Calculated properties

With r2SCAN, we obtain for the recoil ejection of F from the surface of (2×1)-reconstructed Si(100) surface with each dimer bearing one H and one OH, the latter always on the same side of the row, and then 2.5 × 10¹⁴ cm⁻² of F put in place of OH (kick along the outward normal to the F atom, which has 1 F-Si bond to the surface and lies 0.60 Å below the highest atom, 1.18 nm² cell at 0 K) (remark: Bader's method divides the host's own bonds unreliably) a pre-recoil average Bader net charge of the silicon atoms bonded to it of 0.77 e.